compound & symmetry & system & method & e²qQ/h of ⁷³Ge [MHz] & Voronoi atomic spin population ρ [electrons] \\
\hline
rutile GeO$_2$ & P4$_2$/mnm & hydrogen-nitrogen pair (H$_{\mathrm{i}}$–N$_{\mathrm{O}}$), charge +1, spin 1/2, about Cs symmetry, nucleus: Ge with 5 O at 1.82 to 2.05 Å and 1 N at 1.90 Å, 1.9 Å from the atom with the most spin, mean of 2 alike & DD-PBE0 on HSE06 geometries & 40.6 & -0.007 \\